Computed values

Within DFT (r2SCAN), Al₃PSb₂ (I4̄m2, tetragonal) ((110) plane strained biaxially by -1%) is found to have an out-of-plane strain normal to (110) of 0.933 %.
Within DFT (r2SCAN), Ag4TiTe4 (I-42m) (-3% biaxial strain in the (110) plane) is found to have an out-of-plane strain normal to (110) of 2.825 %.
Ba₃Lu₂O₇ (barium lutetium oxide) (I4/mmm, tetragonal) ((110) plane strained biaxially by +2%) was studied in DFT (r2SCAN), where its out-of-plane strain normal to (110) equals -1.498 %.
Hf₃Si₂ (hafnium silicide) (P4/mbm, tetragonal) ((110) plane strained biaxially by -2%) was studied in DFT (r2SCAN), where its out-of-plane strain normal to (110) equals 1.392 %.